Task: estimate the r2SCAN+rVV10 result for TlTaOBr2Cl2 [C2].
Answer: average electron effective mass 0.96 mₑ

Task: estimate the r2SCAN+rVV10 result for CsK2TlBr6 [R3].
Answer: average electron effective mass 1.80 mₑ

Q: What does r2SCAN meta-GGA give for LaAcO2(O2) [Cm]?
A: The average electron effective mass is 1.10 mₑ.

Task: estimate the r2SCAN+rVV10 result for GdPSe2S2 [P-1].
Answer: average electron effective mass 1.10 mₑ

Task: estimate the r2SCAN meta-GGA result for Eu2GeRuO8 [P1].
Answer: average electron effective mass 39.00 mₑ

Q: What does r2SCAN+rVV10 give for BiSbCl6 [P1]?
A: The average electron effective mass is 0.46 mₑ.

Q: What does r2SCAN+U give for Mg2MnMoO6 [P1]?
A: The average electron effective mass is 1.70 mₑ.

Task: estimate the r2SCAN+rVV10 result for Cs3Ca2PuCl9 [P-3m1].
Answer: average electron effective mass 2.60 mₑ

Q: What does r2SCAN+rVV10 give for BaZnTiSe4 [P4/nbm]?
A: The average electron effective mass is 1.30 mₑ.

Q: What does r2SCAN+rVV10 give for KCd2Cl5 [Cmcm]?
A: The average electron effective mass is 0.47 mₑ.

Task: estimate the r2SCAN+rVV10 result for LaYIn2Se4 [P2/m].
Answer: average electron effective mass 0.75 mₑ

Q: What does r2SCAN+rVV10 give for C14H10FNOS [P-1]?
A: The average electron effective mass is 33.00 mₑ.

Task: estimate the r2SCAN meta-GGA result for SrSnF6 [R-3m].
Answer: average electron effective mass 0.61 mₑ

Q: What does r2SCAN+rVV10 give for C12H8AgN3O5 [P-1]?
A: The average electron effective mass is 2.60 mₑ.

Task: estimate the r2SCAN meta-GGA result for AgTaO3 (silver tantalate) [R-3c].
Answer: average electron effective mass 0.49 mₑ

Q: What does r2SCAN+U give for CaMn2(P2O7)2 [P1]?
A: The average electron effective mass is 1.10 mₑ.

Task: estimate the r2SCAN+U result for BaMnWO6 [P312].
Answer: average electron effective mass 3.00 mₑ

Task: estimate the r2SCAN+U result for CoTaNbO6 [P4_2nm].
Answer: average electron effective mass 2.30 mₑ

Task: estimate the r2SCAN+rVV10 result for C14H8N2O4 [Pc].
Answer: average electron effective mass 11.00 mₑ

Q: What does r2SCAN meta-GGA give for RbAg2TiF8 [P-1]?
A: The average electron effective mass is 5.60 mₑ.

Task: estimate the r2SCAN+rVV10 result for CH4O2N2 [P2_12_12_1].
Answer: average electron effective mass 2.60 mₑ

Q: What does r2SCAN+U+rVV10 give for NaAgCoBr4 [I-4]?
A: The average electron effective mass is 17.00 mₑ.

Task: estimate the r2SCAN meta-GGA result for NaLiCl2 [P4/mmm].
Answer: average electron effective mass 0.45 mₑ

Q: What does r2SCAN meta-GGA give for Ag2GeTeO6 [R3]?
A: The average electron effective mass is 0.29 mₑ.

Task: estimate the r2SCAN meta-GGA result for CsMoHP2O9 [P2_1/c].
Answer: average electron effective mass 5.30 mₑ

Task: estimate the r2SCAN+U result for AgNi2F6 [P-1].
Answer: average electron effective mass 3.90 mₑ

Q: What does r2SCAN meta-GGA give for Ba4Pt3O9 [P1]?
A: The average electron effective mass is 5.00 mₑ.

Task: estimate the r2SCAN meta-GGA result for NaRaRhF6 [P312].
Answer: average electron effective mass 9.70 mₑ

Task: estimate the r2SCAN+rVV10 result for Tl(IO3)3 [R-3].
Answer: average electron effective mass 1.50 mₑ

Task: estimate the r2SCAN+U result for Ca3Mn2O8 [R-3m].
Answer: average electron effective mass 3.20 mₑ

Task: estimate the r2SCAN+rVV10 result for K2Ag2PaSe4 [C2/m].
Answer: average electron effective mass 4.20 mₑ

Task: estimate the r2SCAN meta-GGA result for CuInMo2O8 [C2/c].
Answer: average electron effective mass 1.80 mₑ